At the r2SCAN+D3(BJ)-ATM level, the neutral point defect Zr_{Ti} (site 2 of 2) in ordered Hf₀.₃₇₅Zr₀.₃₇₅Ti₀.₂₅N in Cm (48-atom cell, from the pure elements) shows a formation energy of -0.15 eV.
At the hybrid DFT (HSE06) level, the point defect O_{F} in a sheet of CuF₃ (copper(III) fluoride) (1 in 24) (remark: doubtful) shows an E_vac − E_VBM of 11.35 eV.